Computed values

(La, Li) co-doped SrZrO3 perovskite (1 La and 1 Li on Sr sites per 8 f.u.), lowest-energy configuration found, zero stress, space group Pm, pseudocubic axes with a ≤ b ≤ c by PBEsol (remark: not checked against measurements; the cell is polar, so this may be a frozen ferroelectric's response; includes local shifts around the defects) → ionic contribution to the polarization based on formal charges 13.2 μC/cm2
(001)-oriented SrTiO3/SrHfO3 perovskite superlattice, 3 then 1 cation planes, unstressed, s.g. Pc, a ≤ b in pseudocubic axes by PBEsol (remark: not checked against measurements; functionals disagree on how polar it is; the cell is polar, so this may be a frozen ferroelectric's response; its symmetry isn't settled; omits the quantum motion that keeps real SrTiO3 non-polar) → ionic contribution to the polarization based on formal charges 15.6 μC/cm2
perovskite-type BaTiO3 with 1 Ca on the Ti sublattice and 1 vacancy on the O sublattice per 8 formula units, most stable configuration found, fully relaxed, P1 symmetry, pseudocubic a ≤ b ≤ c by PBEsol (remark: not checked against measurements; functionals give different space groups; the cell is polar, so this may be a frozen ferroelectric's response; includes local shifts around the defects) → ionic contribution to the polarization based on formal charges 21.6 μC/cm2
rutile TiO2 supercell (16 formula units) containing 1 interstitial H plus 1 Lu substituting for Ti, stress-free P1 cell, most stable atomic arrangement found, axes from the ideal rutile unit cell (a ≤ b) by PBEsol (remark: not checked against measurements; the rutile cell can't hold a distortion that may lower it; the cell is polar, so this may be a frozen ferroelectric's response; undoped rutile TiO2 comes out much too soft; includes local shifts around the defects) → ionic contribution to the polarization based on formal charges 8.8 μC/cm2
BaTiO3-based perovskite alloy with 1 Y on the Ba sublattice and 1 Al on the Ti sublattice per 8 formula units, single SQS, zero stress, space group Cm, pseudocubic a ≤ b ≤ c by PBEsol (remark: not checked against measurements; the cell is polar, so this may be a frozen ferroelectric's response; includes local shifts around the defects) → ionic contribution to the polarization based on formal charges 22.3 μC/cm2
(Zn, Ta) co-doped BaTiO3 perovskite (1 Zn and 2 Ta on Ti sites per 8 f.u.), minimum-energy configuration among those sampled, fully optimized, Cm symmetry, a ≤ b ≤ c in pseudocubic notation by PBEsol (remark: not checked against measurements; the cell is polar, so this may be a frozen ferroelectric's response; includes local shifts around the defects) → ionic contribution to the polarization based on formal charges 15.2 μC/cm2
(In, Nb) co-doped SrTiO3 perovskite (1 In and 1 Nb on Ti sites per 8 f.u.), most stable configuration found, fully relaxed, P1 symmetry, pseudocubic a ≤ b ≤ c by PBEsol (remark: not checked against measurements; the cell is polar, so this may be a frozen ferroelectric's response; omits the quantum motion that keeps real SrTiO3 non-polar; includes local shifts around the defects) → ionic contribution to the polarization based on formal charges 15.9 μC/cm2
BaTiO3-based perovskite alloy with 1 Mg on the Ti sublattice and 2 La on the Ba sublattice per 8 formula units, minimum-energy configuration among those sampled, fully optimized, Cm symmetry, a ≤ b ≤ c in pseudocubic notation by PBEsol (remark: not checked against measurements; functionals disagree on whether it's polar; the cell is polar, so this may be a frozen ferroelectric's response; includes local shifts around the defects) → ionic contribution to the polarization based on formal charges 20.0 μC/cm2